At the r2SCAN level, Ag9Cr2Ti [P4/mmm, #123] (using the TiCr2Pt9 cell parameters) shows a S-wave velocity of the polycrystalline material of 2.043 km/s and a Debye temperature Θ_D from the average sound velocity of 280.0 K.
At the PBEsol level, CoCu3Pt4 [I4/mmm, #139] shows a S-wave velocity of the polycrystalline material of 2.214 km/s and a Debye temperature Θ_D from the average sound velocity of 313.3 K.